First-principles data

tetragonal Sc₂Hf₂CoIrCu₂ (No. 115) by PET-OMat-S (machine-learned potential) -> energy of mixing from ScHfIrCu and ScHfCoCu in the F-43m structure 2.412 meV/atom